Relaxed structures from a DFT study of Mn on Ga's site next to Si on Ga's site in GaN (P63mc)

They can include metastable forms and reference structures, such as a clean host or a free molecule. Learned potentials proposed many of the starting structures, and made any amorphous part.

A periodic cell (Ga148MnN150Si, charge +2, net moment 3 μB), relaxed in HSE06:
300
Lattice="15.9242 0 0 -7.9621 13.7908 0 0 0 15.534" pbc="T T T"
Ga 6.372 1.827 0.001
Ga 9.555 1.831 0.002
Ga 7.961 4.594 0
Ga 11.146 4.597 -0.001
Ga -3.178 7.343 0.019
Ga 0.034 7.347 0.006
Ga 3.176 7.354 0.006
Ga 6.37 7.354 0.002
Ga 9.547 7.356 0.003
Ga -4.823 10.138 0.015
Ga 4.779 10.134 0.008
Ga 7.945 10.117 -0.001
Ga 0.024 12.835 0.018
Ga -6.389 12.883 0
Ga -3.23 12.874 0.013
Ga 3.209 12.861 0.008
Ga 6.374 12.882 -0.001
N -1.605 10.108 1.839
N 1.605 10.116 1.783
N -0.003 1.844 1.949
N 3.184 1.838 1.949
N 6.37 1.832 1.95
N 9.552 1.834 1.949
N 12.736 1.841 1.948
N -1.593 4.605 1.947
N 1.593 4.598 1.948
N 4.778 4.597 1.948
N 11.145 4.598 1.949
N 0.006 7.354 1.943
N 3.184 7.357 1.947
N 4.777 10.118 1.949
N 7.955 10.116 1.949
N 0.001 12.858 1.947
N 3.186 12.87 1.948
N 6.367 12.876 1.95
N 7.961 4.595 1.951
N -3.187 7.356 1.954
N 6.369 7.356 1.951
N 9.552 7.356 1.953
N -4.794 10.12 1.955
N -6.376 12.876 1.951
N -3.195 12.871 1.951
Ga 0.024 9.181 2.538
Ga 1.587 0.925 2.59
Ga 4.772 0.929 2.594
Ga 7.963 0.927 2.592
Ga 11.149 0.926 2.591
Ga 14.331 0.925 2.59
Ga -0.001 3.679 2.589
Ga 3.186 3.677 2.589
Ga 6.37 3.677 2.588
Ga 9.552 3.677 2.59
Ga 12.738 3.68 2.588
Ga -1.594 6.432 2.594
Ga 1.601 6.425 2.593
Ga 4.784 6.431 2.59
Ga 7.96 6.432 2.591
Ga 11.135 6.43 2.594
Ga -3.23 9.182 2.58
Ga 3.205 9.186 2.57
Ga 6.372 9.191 2.592
Ga 9.536 9.191 2.596
Ga -4.795 11.959 2.601
Ga -1.607 11.983 2.581
Ga 1.603 11.96 2.573
Ga 4.786 11.958 2.596
Ga 7.957 11.955 2.592
N 1.591 0.921 4.541
N 4.777 0.917 4.541
N 7.962 0.913 4.538
N 11.145 0.918 4.539
N 14.33 0.921 4.54
N -0.001 3.682 4.539
N 3.184 3.678 4.54
N 6.369 3.675 4.539
N 9.554 3.676 4.54
N 12.739 3.68 4.539
N -1.592 6.441 4.537
N 1.592 6.439 4.536
N 4.776 6.437 4.538
N 7.961 6.435 4.542
N 11.147 6.438 4.541
N -3.179 9.2 4.52
N 0.001 9.209 4.48
N 3.173 9.2 4.512
N 6.366 9.194 4.54
N 9.552 9.194 4.543
N -1.595 11.943 4.516
N 1.593 11.94 4.512
N -4.78 11.953 4.544
N 4.777 11.953 4.539
N 7.96 11.953 4.542
Ga -0.002 1.842 5.178
Ga 3.183 1.84 5.18
Ga 6.369 1.838 5.18
Ga 9.554 1.839 5.18
Ga 12.739 1.841 5.178
Ga -1.593 4.597 5.179
Ga 1.592 4.596 5.179
Ga 4.777 4.596 5.178
Ga 7.961 4.596 5.179
Ga 11.146 4.596 5.18
Ga -3.186 7.354 5.176
Ga 0.001 7.358 5.163
Ga 3.185 7.356 5.171
Ga 6.369 7.354 5.18
Ga 9.551 7.354 5.182
Ga -4.782 10.116 5.179
Ga -1.592 10.113 5.169
Ga 1.592 10.114 5.173
Ga 4.776 10.115 5.173
Ga 7.958 10.115 5.182
Ga -6.375 12.876 5.182
Ga -3.19 12.872 5.179
Ga 0.001 12.868 5.168
Ga 3.187 12.872 5.173
Ga 6.37 12.875 5.181
N -0.001 1.841 7.13
N 3.186 1.838 7.131
N 6.371 1.836 7.132
N 9.553 1.836 7.132
N 12.737 1.84 7.13
N -1.593 4.602 7.131
N 1.593 4.6 7.131
N 4.778 4.597 7.13
N 7.962 4.596 7.131
N 11.147 4.598 7.131
N -3.184 7.36 7.127
N 0.001 7.362 7.116
N 3.185 7.358 7.123
N 6.369 7.356 7.131
N 9.555 7.356 7.133
N -4.775 10.112 7.13
N -1.59 10.112 7.119
N 1.59 10.112 7.12
N 4.774 10.113 7.124
N 7.961 10.114 7.133
N -6.369 12.872 7.133
N -3.181 12.867 7.13
N -0.001 12.866 7.12
N 3.181 12.87 7.124
N 6.367 12.872 7.132
Ga 1.591 0.922 7.766
Ga 4.777 0.919 7.766
Ga 7.962 0.917 7.765
Ga 11.147 0.92 7.765
Ga 14.331 0.922 7.765
Ga 0 3.679 7.765
Ga 3.186 3.678 7.765
Ga 6.37 3.677 7.766
Ga 9.554 3.678 7.766
Ga 12.739 3.679 7.766
Ga -1.591 6.439 7.763
Ga 1.593 6.438 7.761
Ga 4.777 6.435 7.765
Ga 7.961 6.435 7.766
Ga 11.147 6.436 7.766
Ga -3.185 9.194 7.766
Ga 0 9.192 7.761
Ga 3.188 9.192 7.76
Ga 6.368 9.194 7.765
Ga 9.553 9.194 7.767
Ga -4.779 11.952 7.766
Ga -1.591 11.95 7.766
Ga 1.592 11.953 7.76
Ga 4.776 11.952 7.764
Ga 7.961 11.953 7.766
N 1.592 0.921 9.719
N 4.779 0.915 9.723
N 7.963 0.911 9.725
N 11.147 0.917 9.722
N 14.331 0.921 9.719
N 0 3.681 9.719
N 3.186 3.677 9.719
N 6.37 3.675 9.721
N 9.555 3.676 9.721
N 12.74 3.68 9.721
N -1.589 6.443 9.724
N 1.593 6.44 9.722
N 4.776 6.437 9.721
N 7.963 6.435 9.72
N 11.15 6.439 9.723
N -3.181 9.197 9.726
N 0.003 9.193 9.718
N 3.187 9.194 9.715
N 6.368 9.195 9.721
N 9.556 9.196 9.723
N -1.589 11.946 9.729
N -4.776 11.951 9.724
N 1.592 11.952 9.718
N 4.775 11.951 9.723
N 7.961 11.953 9.72
Ga 1.594 4.596 10.349
Ga -1.586 10.106 10.348
Ga 1.599 10.113 10.331
Ga 6.37 12.875 10.35
Ga -0.001 1.841 10.351
Ga 3.184 1.839 10.352
Ga 6.37 1.838 10.353
Ga 9.555 1.839 10.352
Ga 12.74 1.841 10.353
Ga -1.592 4.598 10.352
Ga 4.779 4.596 10.352
Ga 7.962 4.596 10.353
Ga 11.147 4.597 10.353
Ga -3.185 7.356 10.354
Ga 0.004 7.355 10.355
Ga 3.188 7.357 10.354
Ga 6.371 7.354 10.351
Ga 9.553 7.355 10.353
Ga -4.779 10.114 10.353
Ga 4.778 10.113 10.354
Ga 7.961 10.115 10.352
Ga -6.373 12.875 10.351
Ga -3.187 12.871 10.351
Ga 0.004 12.868 10.355
Ga 3.186 12.872 10.354
N -0.001 1.843 12.307
N 3.188 1.835 12.308
N 6.374 1.831 12.312
N 9.552 1.834 12.311
N 12.736 1.84 12.31
N -1.592 4.607 12.311
N 1.595 4.599 12.306
N 4.779 4.598 12.31
N 7.962 4.595 12.308
N 11.147 4.601 12.311
N -3.183 7.366 12.325
N 0.008 7.367 12.327
N 3.187 7.367 12.322
N 6.371 7.355 12.308
N 9.555 7.356 12.309
N -4.772 10.113 12.321
N -1.573 10.098 12.33
N 1.601 10.113 12.29
N 4.77 10.112 12.321
N 7.96 10.114 12.309
N -6.371 12.873 12.307
N -3.179 12.861 12.32
N 0.006 12.852 12.338
N 3.177 12.865 12.322
N 6.368 12.874 12.306
Ga 1.59 0.923 12.94
Ga 4.778 0.92 12.939
Ga 7.964 0.917 12.94
Ga 11.147 0.921 12.94
Ga 14.332 0.924 12.94
Ga 0.001 3.68 12.938
Ga 3.188 3.676 12.938
Ga 6.372 3.676 12.94
Ga 9.554 3.678 12.939
Ga 12.739 3.681 12.94
Ga -1.589 6.439 12.941
Ga 1.601 6.428 12.937
Ga 4.783 6.436 12.94
Ga 7.962 6.433 12.94
Ga 11.143 6.437 12.941
Ga -3.185 9.2 12.926
Ga 0.038 9.198 12.93
Ga 3.18 9.202 12.934
Ga 6.37 9.191 12.939
Ga 9.547 9.191 12.941
Ga -1.596 11.938 12.91
Ga 1.605 11.93 12.934
Ga -4.789 11.956 12.941
Ga 4.785 11.956 12.938
Ga 7.959 11.954 12.939
N 1.589 0.925 14.895
N 4.784 0.901 14.896
N 7.965 0.864 14.9
N 11.135 0.895 14.897
N 14.328 0.925 14.894
N 0 3.688 14.893
N 3.189 3.676 14.893
N 6.371 3.666 14.897
N 9.554 3.669 14.896
N 12.74 3.685 14.896
N 1.6 6.438 14.892
N 7.96 6.434 14.896
N -1.574 6.476 14.899
N 4.765 6.455 14.897
N 11.156 6.455 14.899
N 6.343 9.194 14.896
N 9.544 9.194 14.897
N -3.159 9.263 14.947
N 3.071 9.274 14.947
N 1.605 11.793 14.947
N -1.611 11.872 14.932
N -4.794 11.956 14.896
N 4.78 11.953 14.893
N 7.955 11.953 14.894
N 0.17 9.29 14.959
Ga -0.004 1.847 15.531
Ga 3.183 1.838 15.532
Ga 12.737 1.84 15.531
Ga -1.588 4.604 15.531
Ga 1.597 4.588 15.532
Ga 4.778 4.598 15.531
Mn -1.587 10.11 15.513
Si 1.625 10.114 15.532

A periodic cell (Ga148MnN150Si, charge +1, net moment 4 μB), relaxed in HSE06:
300
Lattice="15.9242 0 0 -7.9621 13.7908 0 0 0 15.534" pbc="T T T"
Ga 0.013 1.799 0.013
Ga 3.187 1.834 0.002
Ga 6.37 1.838 -0.001
Ga 1.599 4.589 0.013
Ga 4.778 4.595 -0.001
Ga -3.213 7.386 0.013
Ga -0.003 7.365 0.013
Ga 3.179 7.352 0.003
Ga 6.363 7.354 0
Ga -4.786 10.12 0.001
Ga -1.596 10.118 0.002
Ga 1.592 10.115 -0.001
Ga 4.773 10.108 0
Ga -6.368 12.86 0.001
Ga -3.185 12.871 -0.001
Ga 0 12.871 -0.001
N 9.56 1.842 1.944
N 12.75 1.861 1.91
N -1.546 4.624 1.913
N 7.972 4.598 1.948
N 11.171 4.596 1.91
N 9.557 7.354 1.948
N 3.19 12.879 1.948
N 6.369 12.874 1.948
N 0.008 1.833 1.957
N 3.188 1.838 1.954
N 6.374 1.84 1.951
N 1.608 4.599 1.959
N 4.785 4.597 1.952
N -3.186 7.365 1.957
N 0.01 7.368 1.959
N 3.187 7.356 1.954
N 6.371 7.355 1.952
N -4.779 10.115 1.953
N -1.592 10.116 1.954
N 1.596 10.12 1.952
N 4.777 10.114 1.952
N 7.962 10.113 1.95
N -6.369 12.869 1.953
N -3.184 12.872 1.952
N 0.003 12.875 1.951
Ga 1.601 0.913 2.595
Ga 4.782 0.919 2.589
Ga 7.966 0.922 2.587
Ga 11.156 0.929 2.574
Ga 14.334 0.921 2.579
Ga 0.027 3.673 2.585
Ga 3.198 3.675 2.594
Ga 6.377 3.678 2.588
Ga 9.567 3.681 2.574
Ga 12.757 3.688 2.564
Ga 1.598 6.439 2.595
Ga 4.779 6.436 2.59
Ga 7.963 6.437 2.588
Ga 11.15 6.437 2.579
Ga -1.583 6.461 2.585
Ga -3.186 9.205 2.595
Ga 0.005 9.206 2.594
Ga 3.186 9.196 2.59
Ga 6.37 9.194 2.588
Ga 9.554 9.195 2.589
Ga -4.776 11.953 2.591
Ga -1.59 11.956 2.589
Ga 1.596 11.958 2.588
Ga 4.778 11.952 2.588
Ga 7.962 11.951 2.589
N 1.595 0.92 4.546
N 4.781 0.921 4.542
N 7.968 0.923 4.54
N 11.155 0.926 4.528
N 14.333 0.922 4.532
N 0.005 3.678 4.537
N 3.189 3.678 4.546
N 6.375 3.679 4.541
N 9.565 3.681 4.528
N 12.754 3.686 4.516
N -1.589 6.439 4.536
N 1.593 6.436 4.547
N 4.778 6.436 4.543
N 7.964 6.436 4.54
N 11.15 6.435 4.532
N -3.183 9.196 4.546
N 0.002 9.197 4.546
N 3.185 9.195 4.543
N 6.37 9.194 4.541
N 9.555 9.193 4.541
N -4.776 11.953 4.543
N -1.59 11.954 4.542
N 1.596 11.956 4.541
N 4.779 11.954 4.54
N 7.962 11.953 4.541
Ga 0.002 1.839 5.176
Ga 3.189 1.839 5.18
Ga 6.373 1.84 5.176
Ga 9.561 1.842 5.17
Ga 12.745 1.843 5.165
Ga -1.582 4.603 5.171
Ga 1.598 4.598 5.181
Ga 4.782 4.598 5.18
Ga 7.968 4.597 5.173
Ga 11.153 4.6 5.165
Ga -3.184 7.357 5.176
Ga 0.003 7.359 5.181
Ga 3.187 7.356 5.18
Ga 6.37 7.355 5.176
Ga 9.556 7.355 5.174
Ga -4.778 10.115 5.179
Ga -1.59 10.117 5.18
Ga 1.595 10.117 5.18
Ga 4.778 10.114 5.176
Ga 7.962 10.113 5.177
Ga -6.369 12.87 5.179
Ga -3.183 12.872 5.177
Ga 0.003 12.874 5.176
Ga 3.188 12.877 5.173
Ga 6.37 12.873 5.174
N -0.002 1.841 7.134
N 3.185 1.839 7.134
N 6.371 1.839 7.13
N 9.558 1.841 7.128
N 12.741 1.841 7.121
N -1.589 4.599 7.126
N 1.59 4.595 7.137
N 4.777 4.596 7.134
N 7.966 4.595 7.129
N 11.15 4.597 7.121
N -3.184 7.352 7.134
N -0.003 7.353 7.137
N 3.183 7.354 7.134
N 6.369 7.354 7.13
N 9.557 7.353 7.131
N -4.778 10.113 7.132
N -1.592 10.113 7.134
N 1.592 10.114 7.134
N 4.776 10.113 7.13
N 7.961 10.113 7.131
N -6.371 12.871 7.132
N -3.185 12.872 7.131
N 0.001 12.872 7.13
N 3.185 12.876 7.129
N 6.369 12.875 7.131
Ga 12.742 3.679 7.743
Ga 1.593 0.918 7.764
Ga 4.778 0.919 7.765
Ga 7.962 0.92 7.761
Ga 11.149 0.921 7.761
Ga 14.33 0.92 7.764
Ga -0.002 3.678 7.77
Ga 3.185 3.677 7.769
Ga 6.371 3.677 7.764
Ga 9.558 3.679 7.761
Ga -1.593 6.434 7.77
Ga 1.591 6.435 7.771
Ga 4.776 6.435 7.767
Ga 7.961 6.435 7.762
Ga 11.147 6.434 7.764
Ga -3.185 9.195 7.764
Ga 0 9.194 7.769
Ga 3.184 9.193 7.767
Ga 6.368 9.193 7.764
Ga 9.553 9.194 7.764
Ga -4.777 11.952 7.765
Ga -1.592 11.953 7.765
Ga 1.593 11.953 7.764
Ga 4.777 11.951 7.762
Ga 7.961 11.951 7.764
N 1.588 0.919 9.719
N 4.776 0.919 9.72
N 7.963 0.92 9.716
N 11.154 0.925 9.727
N 14.322 0.925 9.729
N -0.016 3.679 9.737
N 3.176 3.678 9.727
N 6.37 3.678 9.72
N 9.563 3.68 9.727
N 12.738 3.677 9.698
N -1.599 6.421 9.737
N 1.585 6.431 9.728
N 4.773 6.434 9.721
N 7.96 6.434 9.717
N 11.147 6.425 9.729
N -3.187 9.191 9.719
N -0.004 9.186 9.727
N 3.181 9.191 9.721
N 6.367 9.192 9.719
N 9.552 9.189 9.72
N -4.779 11.951 9.719
N -1.593 11.951 9.72
N 1.593 11.952 9.72
N 4.775 11.951 9.717
N 7.957 11.952 9.72
Ga 9.55 1.836 10.347
Ga 12.737 1.855 10.338
Ga 7.961 4.598 10.35
Ga 11.16 4.587 10.338
Ga 3.185 12.87 10.35
Ga 0.001 1.834 10.352
Ga 3.183 1.837 10.355
Ga 6.368 1.838 10.352
Ga -1.613 4.585 10.352
Ga 1.585 4.595 10.362
Ga 4.774 4.596 10.355
Ga -0.006 7.349 10.362
Ga -3.189 7.358 10.352
Ga 3.181 7.353 10.357
Ga 6.365 7.354 10.353
Ga 9.55 7.352 10.35
Ga -4.781 10.113 10.352
Ga -1.595 10.113 10.355
Ga 1.59 10.111 10.355
Ga 4.774 10.11 10.353
Ga 7.958 10.111 10.352
Ga -6.372 12.869 10.352
Ga -3.186 12.871 10.354
Ga -0.002 12.87 10.352
Ga 6.364 12.869 10.35
N -0.005 1.832 12.307
N 3.179 1.837 12.309
N 6.369 1.839 12.306
N 9.553 1.838 12.301
N 12.735 1.985 12.338
N 11.271 4.52 12.338
N 1.55 4.586 12.324
N 4.771 4.594 12.309
N 7.986 4.593 12.306
N -0.031 7.324 12.324
N 3.171 7.347 12.312
N 9.564 7.331 12.306
N -3.193 7.354 12.307
N 6.367 7.35 12.307
N -4.783 10.11 12.305
N -1.596 10.109 12.309
N 1.586 10.11 12.309
N 4.771 10.113 12.307
N 7.958 10.111 12.307
N -6.376 12.868 12.305
N -3.187 12.87 12.308
N 0 12.871 12.306
N 3.194 12.894 12.306
N 6.353 12.892 12.306
N -1.738 4.513 12.368
Ga 1.596 0.91 12.946
Ga 4.776 0.919 12.944
Ga 7.955 0.915 12.942
Ga 11.134 0.933 12.947
Ga 14.336 0.93 12.948
Ga 3.174 3.673 12.947
Ga 6.372 3.676 12.941
Ga 9.56 3.659 12.947
Si 12.716 3.664 12.929
Ga 4.771 6.433 12.946
Ga 7.958 6.433 12.945
Ga 11.158 6.434 12.948
Ga -3.191 9.202 12.946
Ga -0.009 9.187 12.947
Ga 3.179 9.19 12.946
Ga 6.365 9.191 12.943
Ga 9.553 9.188 12.942
Ga -4.781 11.95 12.942
Ga -1.594 11.951 12.944
Ga 1.592 11.955 12.941
Ga 4.773 11.95 12.945
Ga 7.956 11.954 12.942
Ga -0.022 3.645 12.968
Ga -1.632 6.433 12.968
Ga 1.58 6.429 12.957
N 12.693 3.651 14.682
N 1.601 0.902 14.896
N 4.779 0.919 14.896
N 7.963 0.92 14.893
N 11.145 0.917 14.888
N 14.33 0.913 14.889
N 0.015 3.625 14.927
N 3.185 3.674 14.898
N 6.371 3.677 14.893
N 9.551 3.677 14.888
N 1.578 6.427 14.906
N 4.771 6.434 14.898
N 7.956 6.435 14.895
N 11.14 6.438 14.889
N -1.631 6.475 14.927
N -3.195 9.21 14.896
N -0.003 9.196 14.898
N 3.18 9.189 14.898
N 6.365 9.191 14.895
N 9.551 9.192 14.894
N 4.773 11.947 14.895
N 7.958 11.95 14.894
N -4.778 11.952 14.894
N -1.592 11.954 14.896
N 1.593 11.953 14.893
Ga 9.551 1.837 15.531
Ga 12.74 1.836 15.492
Mn -1.568 4.611 15.507
Ga 7.957 4.599 15.532
Ga 11.145 4.599 15.492
Ga 9.542 7.357 15.532
Ga 7.957 10.11 15.531
Ga 3.184 12.866 15.532
Ga 6.365 12.86 15.532

A periodic cell (Ga148MnN150Si, net moment 5 μB), relaxed in HSE06:
300
Lattice="15.9242 0 0 -7.9621 13.7908 0 0 0 15.534" pbc="T T T"
Ga 3.191 1.822 -0.001
Ga 6.375 1.839 0.001
Ga 9.548 1.839 0.001
Ga 12.733 1.822 -0.001
Ga 4.775 4.595 -0.002
Ga -3.19 7.358 0.001
Ga 0 7.359 -0.001
Ga 3.189 7.358 0.001
Ga 6.371 7.355 0.001
Ga 9.553 7.355 0.001
Ga -4.776 10.108 -0.001
Ga -1.594 10.113 -0.001
Ga 1.593 10.113 -0.001
Ga 4.775 10.108 -0.001
Ga 7.962 10.117 0
N -1.58 4.591 1.922
N 1.579 4.591 1.922
N 0 7.355 1.949
N 3.188 1.835 1.953
N 6.371 1.839 1.954
N 9.552 1.839 1.954
N 12.735 1.835 1.953
N 4.773 4.595 1.95
N 7.962 4.596 1.952
N 11.15 4.595 1.95
N -3.184 7.352 1.952
N 3.184 7.352 1.952
N 6.369 7.353 1.953
N 9.555 7.353 1.953
N -4.776 10.109 1.953
N -1.593 10.111 1.952
N 1.592 10.111 1.952
N 4.775 10.109 1.953
N 7.962 10.112 1.954
N -6.367 12.868 1.954
N -3.185 12.87 1.952
N 0 12.871 1.952
N 3.184 12.87 1.952
N 6.367 12.868 1.954
N 0 1.841 2.058
Ga 1.586 0.921 2.594
Ga 4.776 0.919 2.588
Ga 7.962 0.919 2.589
Ga 11.148 0.919 2.588
Ga 14.338 0.921 2.594
Ga 0 3.665 2.603
Ga 3.175 3.672 2.576
Ga 6.368 3.677 2.587
Ga 9.556 3.677 2.587
Ga 12.748 3.672 2.576
Ga -1.59 6.428 2.577
Ga 1.59 6.428 2.577
Ga 4.776 6.433 2.588
Ga 7.962 6.434 2.588
Ga 11.147 6.433 2.588
Ga -3.185 9.192 2.589
Ga 0 9.193 2.588
Ga 3.184 9.192 2.589
Ga 6.37 9.194 2.588
Ga 9.554 9.194 2.588
Ga -4.78 11.952 2.587
Ga -1.594 11.952 2.586
Ga 1.593 11.952 2.586
Ga 4.779 11.952 2.587
Ga 7.962 11.956 2.585
N 4.779 0.919 4.544
N 7.962 0.918 4.543
N 11.145 0.919 4.544
N 3.182 3.678 4.535
N 6.369 3.678 4.542
N 9.555 3.678 4.542
N 12.742 3.678 4.535
N -1.593 6.434 4.534
N 1.593 6.434 4.534
N 4.776 6.435 4.542
N 7.962 6.435 4.542
N 11.147 6.435 4.542
N -3.184 9.192 4.543
N 0 9.191 4.542
N 3.184 9.192 4.543
N 6.369 9.192 4.542
N 9.555 9.192 4.542
N -4.776 11.949 4.543
N 4.775 11.949 4.543
N -1.592 11.951 4.541
N 1.592 11.95 4.541
N 7.962 11.952 4.545
N 1.603 0.913 4.559
N 14.321 0.913 4.558
N 0 3.69 4.561
Ga 0 1.835 5.159
Ga 3.185 1.838 5.179
Ga 6.37 1.838 5.176
Ga 9.554 1.838 5.176
Ga 12.739 1.838 5.179
Ga -1.595 4.599 5.178
Ga 1.595 4.599 5.178
Ga 4.774 4.595 5.173
Ga 7.962 4.596 5.176
Ga 11.149 4.595 5.173
Ga -3.184 7.354 5.174
Ga 0 7.352 5.172
Ga 3.183 7.354 5.174
Ga 6.369 7.355 5.176
Ga 9.554 7.355 5.176
Ga -4.777 10.112 5.176
Ga -1.593 10.113 5.176
Ga 1.592 10.113 5.176
Ga 4.777 10.112 5.176
Ga 7.962 10.114 5.175
Ga -6.368 12.87 5.181
Ga -3.186 12.87 5.175
Ga 0 12.87 5.176
Ga 3.185 12.87 5.175
Ga 6.368 12.87 5.181
N 0 1.838 7.124
N 3.185 1.842 7.139
N 6.37 1.839 7.131
N 9.554 1.839 7.131
N 12.739 1.842 7.139
N -1.597 4.6 7.132
N 1.596 4.6 7.132
N 4.776 4.596 7.131
N 7.962 4.597 7.131
N 11.148 4.596 7.131
N -3.183 7.354 7.132
N 0 7.353 7.132
N 3.182 7.354 7.132
N 6.369 7.354 7.13
N 9.555 7.354 7.13
N -4.777 10.112 7.132
N -1.593 10.113 7.131
N 1.592 10.113 7.131
N 4.777 10.112 7.132
N 7.962 10.112 7.129
N -6.369 12.871 7.138
N -3.185 12.871 7.13
N 0 12.871 7.13
N 3.184 12.871 7.13
N 6.369 12.871 7.138
Ga 0 3.675 7.741
Ga 1.588 0.922 7.766
Ga 4.778 0.918 7.764
Ga 7.962 0.919 7.765
Ga 11.145 0.918 7.763
Ga 14.336 0.922 7.766
Ga 3.185 3.679 7.767
Ga 6.369 3.678 7.765
Ga 9.554 3.678 7.765
Ga 12.739 3.679 7.767
Ga -1.593 6.435 7.767
Ga 1.592 6.435 7.767
Ga 4.777 6.436 7.763
Ga 7.962 6.436 7.765
Ga 11.146 6.436 7.763
Ga -3.185 9.194 7.765
Ga 0 9.194 7.763
Ga 3.185 9.194 7.765
Ga 6.37 9.194 7.765
Ga 9.554 9.194 7.765
Ga 7.962 11.95 7.765
Ga -4.777 11.952 7.766
Ga -1.593 11.952 7.765
Ga 1.592 11.952 7.765
Ga 4.776 11.952 7.766
N 1.582 0.93 9.731
N 4.777 0.919 9.716
N 7.962 0.92 9.718
N 11.146 0.919 9.716
N 14.342 0.93 9.731
N 0 3.68 9.694
N 3.176 3.684 9.728
N 6.366 3.679 9.721
N 9.557 3.679 9.721
N 12.747 3.683 9.728
N -1.591 6.428 9.73
N 1.59 6.428 9.73
N 4.777 6.436 9.718
N 7.962 6.436 9.719
N 11.147 6.436 9.718
N -3.185 9.191 9.721
N 0 9.193 9.718
N 3.184 9.191 9.721
N 6.37 9.194 9.719
N 9.554 9.194 9.719
N -4.779 11.954 9.72
N -1.593 11.952 9.719
N 1.592 11.952 9.719
N 4.778 11.954 9.72
N 7.962 11.951 9.716
Ga 3.188 1.838 10.349
Ga 12.736 1.838 10.349
Ga -1.577 4.588 10.34
Ga 1.576 4.588 10.34
Ga 6.369 1.839 10.354
Ga 9.554 1.839 10.354
Ga 0 1.863 10.359
Ga 4.775 4.599 10.354
Ga 7.962 4.598 10.354
Ga 11.149 4.599 10.354
Ga -3.186 7.353 10.354
Ga 0 7.359 10.354
Ga 3.186 7.353 10.354
Ga 6.37 7.356 10.354
Ga 9.554 7.356 10.354
Ga -4.779 10.114 10.355
Ga -1.593 10.114 10.354
Ga 1.593 10.114 10.354
Ga 4.778 10.114 10.355
Ga 7.962 10.114 10.356
Ga -6.374 12.873 10.352
Ga -3.186 12.872 10.356
Ga 0 12.872 10.356
Ga 3.185 12.872 10.356
Ga 6.373 12.873 10.352
N 3.191 1.844 12.293
N 6.369 1.841 12.305
N 9.555 1.841 12.305
N 12.733 1.844 12.293
N -1.467 4.529 12.333
N 1.466 4.529 12.333
N 4.75 4.596 12.309
N 7.962 4.597 12.308
N 11.174 4.596 12.309
N -3.17 7.333 12.308
N 3.17 7.333 12.308
N 0 7.355 12.306
N 6.366 7.353 12.308
N 9.558 7.353 12.308
N -4.777 10.113 12.307
N -1.593 10.111 12.307
N 1.593 10.111 12.307
N 4.777 10.113 12.307
N 7.962 10.117 12.309
N -6.383 12.893 12.298
N -3.188 12.873 12.308
N 0 12.872 12.308
N 3.188 12.873 12.308
N 6.382 12.893 12.298
N 0 2.01 12.36
Ga 4.78 0.92 12.949
Ga 7.962 0.921 12.945
Ga 11.144 0.92 12.949
Si 0 3.706 12.938
Ga 3.17 3.659 12.95
Ga 6.363 3.677 12.944
Ga 9.561 3.677 12.944
Ga 12.753 3.659 12.95
Ga 4.775 6.435 12.948
Ga 7.962 6.436 12.945
Ga 11.149 6.435 12.948
Ga -3.184 9.189 12.944
Ga 0 9.2 12.946
Ga 3.183 9.189 12.944
Ga 6.37 9.195 12.946
Ga 9.553 9.195 12.946
Ga -4.785 11.96 12.948
Ga -1.595 11.953 12.945
Ga 1.594 11.953 12.945
Ga 4.784 11.96 12.948
Ga 7.962 11.96 12.949
Ga 1.611 0.936 12.964
Ga 14.313 0.936 12.964
Ga -1.574 6.433 12.954
Ga 1.574 6.433 12.954
N 0 3.812 14.675
N 1.685 0.869 14.862
N 4.8 0.919 14.897
N 7.962 0.92 14.896
N 11.124 0.919 14.897
N 14.238 0.869 14.862
N 3.182 3.676 14.891
N 6.369 3.68 14.895
N 9.555 3.68 14.895
N 12.741 3.676 14.891
N -1.6 6.449 14.894
N 1.599 6.449 14.894
N 4.778 6.435 14.898
N 7.962 6.435 14.896
N 11.145 6.435 14.898
N -3.184 9.19 14.895
N 0 9.195 14.896
N 3.183 9.19 14.895
N 6.37 9.19 14.898
N 9.554 9.19 14.898
N -4.768 11.933 14.896
N -1.591 11.95 14.897
N 1.59 11.95 14.897
N 4.768 11.933 14.896
N 7.962 11.95 14.898
Mn 0 1.857 15.527
Ga -1.588 4.601 15.5
Ga 1.587 4.601 15.5
Ga 7.962 4.598 15.532
Ga 11.149 4.595 15.532
Ga -6.361 12.874 15.529
Ga -3.187 12.871 15.53
Ga 0 12.871 15.532
Ga 3.186 12.871 15.53
Ga 6.361 12.874 15.529
